Calculated properties

Formula	Space group	System	Method	Remark	Result
Mg4SiN4	Cmcm	-	r²SCAN	-	net moment 0.0 μB per atom
hexagonal diamond Si	-	-	r²SCAN	-	depth of absorption at 30.4 nm by TDDFT 250.5 nm; depth of absorption at 58.4 nm by TDDFT 92.5 nm; reflectance at 30.4 nm by TDDFT 0.17 %; reflectance at 58.4 nm by TDDFT 5.6 %
Fe<sub>3</sub>GeMg<sub>2</sub>N<sub>8</sub>Si<sub>2</sub>	P1, No. 1	-	r²SCAN	the magnetic order is undecided	largest atomic moment 3.38 μB; magnetisation 0.26 T; size of the spin polarisation at Fermi level 100 %; lead of parallel spins over the best other order -242 meV per magnetic atom
MoN<sub>4</sub>Si<sub>2</sub>	P6<sub>3</sub>/mmc, No. 194	-	r²SCAN	-	density 4.73 g/cm³; energy above competing phases -58 meV/atom; cohesive energy 5.97 eV/atom
N<sub>6</sub>ScTi<sub>5</sub>	C2/m, No. 12	-	r²SCAN	-	shear modulus 196 GPa; Young's modulus 476 GPa
C<sub>4</sub>ScZr<sub>3</sub>	Pm-3m, No. 221	spin-orbit: if heavy	r²SCAN	-	resistivity at 300 K of a square wire 8 nm wide in r2SCAN, with any correction for spin-orbit coupling 18.4 μΩ cm
O<sub>4</sub>TmY	Cm, No. 8	-	r²SCAN	-	shear modulus 62 GPa; Young's modulus 165 GPa
Ir<sub>2</sub>SiY<sub>4</sub>Zr	I4/mcm, No. 140	-	PBEsol	-	density 7.80 g/cm³; energy above competing phases 108 meV/atom; states at Fermi level 0.98 per eV per atom
BY	P6<sub>3</sub>/mmc, No. 194	-	LDA	-	shear modulus 43 GPa; Young's modulus 110 GPa
Rb3KTe4	Pbam, #55	-	r2SCAN+rVV10 with independent particles and HSE06's gap, at long wavelengths	-	long-wave birefringence by independent particles 0.592; long-wave refractive index by independent particles 2.34
As<sub>2</sub>Be<sub>3</sub>GeTe<sub>2</sub>	P-4m2, No. 115	-	r²SCAN	-	bulk modulus 68 GPa
Eu2Cu9In8	R-3m	-	r²SCAN	-	bulk modulus 86 GPa